Computed values

PBEsol run on K2UO4 (I4/mmm), V substituting for U, 1 in 5 (remark: doubtful: a label or description may not fit the structure that was computed) finished: mean distance from the doped site to its 6 nearest neighbours = 2.158 Å
r²SCAN run on PbSn2HgTe4 (Pmmm), Au_Sn, substituted fraction x = 1/8 (remark: doubtful: the cells may differ in a second way, such as a distortion that only some of them made, so their differences needn't come from the stated change) finished: mean distance from the doped site to its 6 nearest neighbours = 3.081 Å
r²SCAN run on TaNbMo2P4 (P3m1), Cl substituting for P (site 3 of 8), 12.5% Cl finished: mean distance from the doped site to its 6 nearest neighbours = 2.909 Å, change in volume per atom = 6.648 %
HSE06 run on Mg2SiO4 (Fd-3m), Te_Mg, substituted fraction x = 1/8 finished: mean distance from the doped site to its 6 nearest neighbours = 2.407 Å, change in volume per atom = 13.75 %
r²SCAN run on CaMnF6 (Fm-3m), Sb substituting for Ca, 1 in 4 finished: mean distance from the doped site to its 6 nearest neighbours = 1.896 Å
r²SCAN run on TiGeO4 (I41md), B_Ge, substituted fraction x = 1/8 (remark: doubtful: a label or description may not fit the structure that was computed) finished: mean distance from the doped site to its 6 nearest neighbours = 1.963 Å
r²SCAN run on CsLaMnCl6 (P312), Sb substituting for Mn, 1 in 6 finished: mean distance from the doped site to its 6 nearest neighbours = 2.852 Å, change in volume per atom = -3.086 %
r²SCAN run on Pb3Sn2S3Se2 (Cm), Sb substituting for Se (next to 6 Pb), 1 in 6 finished: mean distance from the doped site to its 6 nearest neighbours = 3.095 Å
r²SCAN run on Sr2ZrGeO6 (Fm-3m), Bi_Ge, substituted fraction x = 1/4 (remark: doubtful: the cell's symmetry or starting geometry may have kept it from a lower structure) finished: mean distance from the doped site to its 6 nearest neighbours = 2.086 Å
r²SCAN run on MgTiF6 (Fm-3m), Bi_Mg, substituted fraction x = 1/4 finished: mean distance from the doped site to its 6 nearest neighbours = 2.234 Å, change in volume per atom = -4.482 %
HSE06 run on Sc6MoO12 (R-3), Mn substituting for Sc, 1 in 18 (remark: doubtful: the result may have an error that comes from the set-up or the analysis) finished: mean distance from the doped site to its 6 nearest neighbours = 2.106 Å
r²SCAN run on KBe2BO3F2 (R32), Ba_K, substituted fraction x = 1/4 (remark: doubtful: two programs disagree under PBEsol) finished: mean distance from the doped site to its 6 nearest neighbours = 2.706 Å